Crystal; Case; Theory; Shortest bond from adsorbate O to surface Mo [Å]; Shortest bond from adsorbate C to surface Mo [Å]; Longest O-C bond length within the adsorbate [Å]; C-H bond length within the adsorbate [Å]
HCOO on Mo(110) with 2.7 preadsorbed N(CH3)2 per nm²; in-plane cell area 1.12 nm²; rev-vdW-DF2; 2.14; 2.29; 1.38; 1.10